Calculated properties

| Formula | Space group | Case | Method | Specific surface energy [J/m²] |
|---|---|---|---|---|
| GaAlPSb (11-20) surface | P3m1, trigonal | 4.1 Å thick | PET-MAD-S 1.6 (machine-learned potential) | 0.45 |